DFT results

| Formula | Symmetry | Case | Method | Remark | Result |
|---|---|---|---|---|---|
| Cs2KSb | P63/mmc | - | HSE06+D3 | - | computed electronic band gap 0.91 eV |
| Hf3Ni3Sb4 | I-43d | - | HSEsol | - | formation enthalpy -0.76 eV/atom |
| NaCuO2 | Cmcm | temperature: 300 | r2SCAN+U | - | c-axis lattice thermal conductivity at 300 K from the Boltzmann transport equation with r2SCAN+U 16.36 W m-1 K-1 |
| Mn2Si | P63/mmc | - | r2SCAN, for the best-conducting or the mean polarisation | above a zero of ε1 at 3.07 eV that is too damped to count | lowest plasmon energy (best-conducting or mean polarization) 19.97 eV |
| HoRuAsO | P4/nmm | - | DFT-r2SCAN | - | formation enthalpy -2.08 eV/atom |
| Lu5Zr2TiN8 | C2/m | (100) surface | DFT-PBEsol | - | specific surface energy 1.41 J m⁻² |
| LiCaO | P42/mmc | - | DFT-r2SCAN | - | formation enthalpy -1.74 eV/atom |
| Li4Pd | I4/m | - | DFT-r2SCAN | - | mean atomic volume 16.6 Å³ per atom |
| Ba2GeTe | Cmcm | - | r2SCAN+rVV10 | - | width of the hyperbolic energy window 0.01 eV; metric chroma (C*) 6; CIE L* 62; red–green coordinate a* 2; colour coordinate b* -5; lowest principal plasma energy 0.28 eV |
| NbSe2 | P63/mmc | wavelength: 633, thickness: 10 | DFT-PBEsol | - | ⟨σ_abs⟩/V over the 400–700 nm band for a small sphere in H₂O 7.1 μm² per μm³; ⟨σ_abs⟩/V over the 700–1350 nm band for a small sphere in H₂O 5.0 μm² per μm³; mean imaginary relative permittivity ε″ due to interband transitions in the 800–2500 nm range 3.7 |
| chalcopyrite BeSiAs2 | - | temperature: 300 | Boltzmann equation in r2SCAN+rVV10 | - | direction-averaged lattice thermal conductivity κ_L at 300 K from dispersion-corrected r2SCAN 127.5 W m-1 K-1; worst-direction phonon thermal conductivity k_ph at 300 K (Boltzmann transport, r2SCAN) 126.58 W m-1 K-1; κ_L anisotropy (max/min) at 300 K from the r²SCAN phonon BTE 1.02; mean relative phonon linewidth at 300 K (BTE, r2SCAN) 0.20 %; ratio of coherence conductivity κ_c to total lattice thermal conductivity κ_L at 300 K (BTE with the r2SCAN functional) 0.33 % |
| ZrNbB2S | P3m1 | spin-orbit: if heavy | DFT-r2SCAN | - | phonon-limited resistivity at 300 K along the most conductive direction (r2SCAN, with any spin-orbit correction) 17.69 micro-ohm cm; r2SCAN electrical resistivity anisotropy ratio (max/min, including any SOC correction) 1.33; resistivity due to phonon scattering at 77 K, calculated with Ziman's formula 1.72 micro-ohm cm; phonon-limited TCR at 300 K (r2SCAN, including any SOC correction) 0.429 % per K; electron transport relaxation time τ_tr at 300 K (Drude model, r2SCAN, incl. any SOC correction) 8.8 fs; Drude plasma frequency from r2SCAN, SOC-corrected where applicable 5.37 eV |
| BeAs | Cmcm | - | DFT-r2SCAN | - | formation enthalpy -0.09 eV/atom |
| LiNbMoS4 | P2/m | - | HSE06+D3 | - | magnetic moment per atom 0.00 Bohr magnetons per atom |
| Mg17HgSi9 | R3 | - | DFT-r2SCAN | - | shear modulus of elasticity 49 GPa; Young's modulus 115 GPa |
| CaPdO3(001) slab | Cmcm | - | r2SCAN+rVV10 | - | specific surface energy 1.86 J m⁻² |
| Ag2Hg2GeO4 | I222 | - | HSEsol | - | computed electronic band gap 1.08 eV |
| Ra6YAc(BO3)6 | R-3 | - | PBE0 | - | computed lowest direct bandgap 6.34 eV; computed SOC-corrected band gap 6.24 eV; mass density 6.64 g/cm³; formation energy with respect to competing phases 8 meV atom⁻¹ |
| La3BiThO4Te | Pm | - | DFT-HSE06 | - | mean atomic volume 22.1 Å³ per atom |
| Sr8Be2GeSi5B4O28 | P-4 | - | DFT-r2SCAN | - | electronic part of the relative permittivity (ε_el) 2.94; lowest zone-centre optical mode frequency 86 cm-1; maximum zone-center phonon frequency with LO-TO splitting 1325 cm-1 |
| Tb3PSe2 | Immm | - | DFT-r2SCAN | - | mass density 7.77 g/cm³; formation energy with respect to competing phases 3 meV atom⁻¹; DOS at the Fermi level 0.35 per eV per atom |
| RbAg3Au2 | P6/mmm | - | the RPA on formation and cohesion (on r2SCAN's orbitals) | - | RPA energy of formation ΔE_f -0.07 eV/atom |
| V2WO8 | Cmm2 | - | r2SCAN+rVV10 | - | mass density 4.91 g/cm³; formation energy with respect to competing phases 41 meV atom⁻¹; crystal binding energy relative to isolated atoms 6.13 eV/atom |
| Be2TiO4 | Cmce | - | a search for other structures (r2SCAN, from learned potentials' guesses) | - | energy of the lowest-lying other polymorph found by crystal structure prediction with respect to the given structure -93 meV atom⁻¹ |